We ran DFT-r2SCAN on LaAsP (P21/c) and found that its hole mass (at 23° from [101]) is 0.39 m_e, its hole mass (along b) is 0.42 m_e and its hole mass (at 25° from [10−1]) is 4.9 m_e.

We ran r²SCAN+rVV10 on monoclinic C5H8IN3 (P2_1/c) and found that its hole mass (at 4° from the normal to the bc plane) is 4.8 m_e, its hole mass (along b) is 5.0 m_e and its hole mass (at 4° from c) is 31 m_e.

When monoclinic Cs2Na2IrO4 (C2/m) is calculated with DFT-r2SCAN, the hole mass (at 2° from the normal to the bc plane) is 34 m_e and the hole mass (at 2° from c) is 48 m_e.

We ran DFT-r2SCAN on rhombohedral K4Pa3UN8 (R-3m) and found that its hole mass (along c) is 38 m_e.

When triclinic AgFe2I2Br6 (P-1) is calculated with r²SCAN+U+rVV10, the hole mass (along [10−1]) is 0.14 m_e, the hole mass (at 8° from [1−10]) is 20 m_e and the hole mass (at 11° from [111]) is 25 m_e.

We ran DFT-r2SCAN on orthorhombic SrCuScS3 (Cmcm) and found that its hole mass (along a) is 0.42 m_e, its hole mass (along c) is 1.2 m_e and its hole mass (along b) is 2.4 m_e.

When monoclinic Rb2Er2ZrS6 (C2/m) is calculated with r²SCAN+rVV10, the hole mass (along b) is 0.54 m_e, the hole mass (along a) is 0.56 m_e and the hole mass (normal to the ab plane) is 21 m_e.

When monoclinic Mo2O3(PO4)2 (P2_1/m) is calculated with DFT-r2SCAN, the hole mass (along b) is 1.5 m_e, the hole mass (at 2° from [101]) is 6.7 m_e and the hole mass (at 13° from [10−1]) is 36 m_e.

We ran r²SCAN+rVV10 on Rb3NbPo2Se2 (Fmm2) and found that its hole mass (along b) is 0.52 m_e, its hole mass (along c) is 0.87 m_e and its hole mass (along a) is 5.4 m_e.

When C17H10ClN3O2 (P-1) is calculated with r²SCAN+rVV10, the hole mass (at 8° from the normal to the ab plane) is 6.8 m_e and the hole mass (at 3° from b) is 11 m_e.

We ran r²SCAN+rVV10 on rhombohedral RhGeTe3 (R-3) and found that its hole mass (in the ab plane) is 1.5 m_e and its hole mass (along c) is 0.63 m_e.

We ran r²SCAN+rVV10 on orthorhombic LiCa2Br5 (Cmcm) and found that its hole mass (along c) is 0.50 m_e, its hole mass (along a) is 13 m_e and its hole mass (along b) is 13 m_e.

We ran r²SCAN+rVV10 on NaLaSe4 (P4/nbm) and found that its hole mass (in the ab plane) is 0.37 m_e and its hole mass (along c) is 7.4 m_e.

When triclinic C22H24O16Pr2 (P-1) is calculated with r²SCAN+rVV10, the hole mass (along a) is 2.9 m_e and the hole mass (at 19° from [101]) is 38 m_e.

When tetragonal SmCrO4 (samarium chromate(V)) (I4_122) is calculated with r²SCAN+U, the hole mass (in the ab plane) is 16 m_e and the hole mass (along c) is 3.5 m_e.

We ran DFT-r2SCAN on PuCl3 (P63/m) and found that its hole mass (along c) is 10 m_e.

When triclinic C24H16F4N2O4 (P-1) is calculated with r²SCAN+rVV10, the hole mass (at 11° from [011]) is 5.2 m_e, the hole mass (at 21° from the normal to the bc plane) is 8.7 m_e and the hole mass (at 29° from [01−1]) is 41 m_e.

When orthorhombic Cu2MnCl4 (Cmmm) is calculated with r²SCAN+U, the hole mass (along c) is 1.1 m_e, the hole mass (along b) is 15 m_e and the hole mass (along a) is 43 m_e.

When orthorhombic BaMnO2Br (Cmcm) is calculated with r²SCAN+U, the hole mass (along c) is 2.1 m_e and the hole mass (along a) is 10 m_e.

We ran DFT-r2SCAN on rhombohedral Ba3CdRuO6 (R-3c) and found that its hole mass (in the ab plane) is 14 m_e and its hole mass (along c) is 2.7 m_e.

When SrAg2ScF8 (P-1) is calculated with DFT-r2SCAN, the hole mass (at 5° from c) is 2.0 m_e and the hole mass (at 5° from a) is 23 m_e.

When orthorhombic SrSnS3 (Pnma) is calculated with DFT-r2SCAN, the hole mass (along b) is 0.68 m_e, the hole mass (along a) is 0.70 m_e and the hole mass (along c) is 34 m_e.

We ran r²SCAN+U on ZnFe(O2)F5 (Imma) and found that its hole mass (along c) is 24 m_e and its hole mass (along a) is 44 m_e.

We ran r²SCAN+rVV10 on BiAuS2 (P1) and found that its hole mass (at 19° from [1−10]) is 0.41 m_e, its hole mass (at 16° from [101]) is 0.73 m_e and its hole mass (at 23° from [11−1]) is 1.9 m_e.

When monoclinic Zn2PdCl6 (C2/c) is calculated with r²SCAN+rVV10, the hole mass (at 11° from c) is 8.2 m_e, the hole mass (along b) is 9.0 m_e and the hole mass (at 11° from the normal to the bc plane) is 17 m_e.

We ran r²SCAN+rVV10 on orthorhombic CuClF (Pmmn) and found that its hole mass (along a) is 9.7 m_e, its hole mass (along c) is 15 m_e and its hole mass (along b) is 23 m_e.

When andalusite (Al2SiO5) is calculated with DFT-r2SCAN, the hole mass (along b) is 2.4 m_e, the hole mass (along a) is 4.1 m_e and the hole mass (along c) is 12 m_e.

We ran DFT-r2SCAN on orthorhombic Li2NpO3 (Cmmm) and found that its hole mass (along c) is 5.4 m_e and its hole mass (along a) is 11 m_e.

We ran r²SCAN+rVV10 on monoclinic KIn2GaBr4 (P2/m) and found that its hole mass (at 7° from c) is 0.32 m_e and its hole mass (across that direction) is 0.34 m_e.

When C7H7AgO3S (P21/c) is calculated with r²SCAN+rVV10, the hole mass (along b) is 4.5 m_e and the hole mass (along c) is 5.5 m_e.

We ran r²SCAN+U on orthorhombic BaPr2NiO5 (Immm) and found that its hole mass (along a) is 0.86 m_e, its hole mass (along c) is 3.3 m_e and its hole mass (along b) is 17 m_e.

When monoclinic Ba2YMoO6 (P2_1/c) is calculated with r²SCAN+U, the hole mass (normal to the ab plane) is 1.8 m_e, the hole mass (along b) is 6.8 m_e and the hole mass (along a) is 9.3 m_e.